DFT results

[SevenNet-0+D3(BJ) (machine-learned potential)] ordered Sr0.5Ca0.5AlSiO4F [C2]: energy of formation = -3.24 eV/atom
[r2SCAN+rVV10] PdPtTe2O6 [P-1]: density = 7.062 g/cm³, mean distance to the nearest neighbour = 1.930 Å, lattice constant a = 3.956 Å, lattice constant b = 6.273 Å, lattice constant c = 6.330 Å, mean distance from Pd to its 4 nearest neighbours = 2.018 Å
[LDA] L12 NiAu3 [Pm-3m]: volume = 15.1 Å³/atom
[AM05] Ag2In2SeSTe2 [C2]: theoretical band gap = 0.18 eV
[WC] Mg2Cd2SSe3 [P3m1], +2% biaxial strain in the (11-20) plane: energy relative to the unstrained cell = 4.382 meV/atom, mean in-plane stress, positive in tension = 1.451 GPa
[PET-OMAD-S+D3(BJ) (machine-learned potential)] rock-salt magnesium selenide [Fm-3m], (110) plane strained biaxially by +4.5%: energy relative to the unstrained cell = 32.62 meV/atom, mean in-plane stress, positive in tension = 5.574 GPa
[optB86b-vdW] ZrMoS4 [Cm]: energy of formation = -1.19 eV/atom
[rVV10] ZrTeHBr [R3m] (remark: without LO-TO splitting): top optical phonon = 1015 cm-1
[PBEsol] Si5C [P-6m2], under uniaxial strain of -2% in the [1-100] direction: lowest optical phonon at the zone centre (negative if imaginary) = 63.06 cm⁻¹
[HSE06] Ti3GaC [Cmcm], under uniaxial strain of -2.4% in the [001] direction: theoretical band gap = 0.00 eV
[r²SCAN] InGa2BAs4 [Cm] (remark: doubtful: the gap is so narrow that the bands may be inverted): mean electron mass = 0.05 m_e
[r²SCAN] PtCdAg2 [P4mm] (remark: doubtful): phonon-limited resistivity at 300 K = 3.9 μΩ cm